Calculated properties

1. free-standing (-101) slab of monoclinic (P21/c) Hf0.5Zr0.5O2 with 12 cation layers, alternating Hf and Zr planes, bare surfaces: r²SCAN+rVV10 (remark: not checked against measurements) ECoN in cation layer 1 from the surface (mean of both sides) 4.9, ECoN in cation layer 2 from the surface (mean of both sides) 6.8, ECoN in cation layer 3 from the surface (mean of both sides) 6.7, ECoN in cation layer 4 from the surface (mean of both sides) 6.8, ECoN in cation layer 5 from the surface (mean of both sides) 6.8, ECoN in cation layer 6 from the surface (mean of both sides) 6.8
2. a free-standing (201) film of 12 cation layers cut from antipolar orthorhombic (Pbca) HfO2, indexed on a 10.0 × 5.2 × 5.0 Å cell, bare: r²SCAN+rVV10 (remark: not checked against measurements) ECoN in cation layer 1 from the surface (mean of both sides) 4.9, ECoN in cation layer 2 from the surface (mean of both sides) 6.6, ECoN in cation layer 3 from the surface (mean of both sides) 6.8, ECoN in cation layer 4 from the surface (mean of both sides) 6.8, ECoN in cation layer 5 from the surface (mean of both sides) 6.9, ECoN in cation layer 6 from the surface (mean of both sides) 6.9